First-principles data

Crystal, Space group, Functional, Result
Ca24Ru5VO36, "P-3, #147", r2SCAN, lowest zone-center optical phonon frequency 110 cm-1
(001) Y2Si2O7 surface, "P21/m, #11", r2SCAN, IP 7.52 eV
MgGa2SnN4, "I-42m, #121", "HSE06 with spin-orbit coupling where it matters, at 300 K", density of states effective mass of holes calculated with the HSE06 hybrid functional 2.23 m_0
(100) Cu3TiS4 surface, "P-43m, #215", r2SCAN, H adsorption energy (r2SCAN) -0.41 eV